First-principles data

[r2SCAN] Zr₂CH [P3m1, trigonal]: atomic volume = 13.2 Å^3/atom